First-principles data

| crystal | symmetry | method | hole Fröhlich mass [m₀] | electron Fröhlich mass [m₀] |
|---|---|---|---|---|
| Cd4Al6O12Te | I-43m | r2SCAN meta-GGA | 15 | 0.35 |
| ordered In0.5Ga1.5O3 | Cm | r2SCAN meta-GGA | 3.5 | 0.25 |
| NaErS2 | R-3m | r2SCAN meta-GGA | 0.84 | 0.59 |
| Cu2SiS3 | Cmc2_1 | r2SCAN meta-GGA | 0.82 | 0.60 |
| CdSiP2 | I-42d | r2SCAN meta-GGA | 0.36 | 0.36 |
| Ba2(BO3)I | P-3m1 | r2SCAN meta-GGA | 2.6 | 0.45 |
| Ga2Te5 | I4/m | r2SCAN meta-GGA | 0.65 | 0.20 |
| LiGe2N3 | Cmc2_1 | r2SCAN meta-GGA | 2.5 | 0.32 |
| BiMg2InO6 | R3 | r2SCAN meta-GGA | 3.5 | 0.35 |
| In2S3 | Cc | r2SCAN meta-GGA | 1.1 | 0.22 |
| ZnAl2GeN4 | I-42m | r2SCAN meta-GGA | 1.4 | 0.28 |
| SrBiO3 | P21/c | r2SCAN meta-GGA | 1.4 | 0.40 |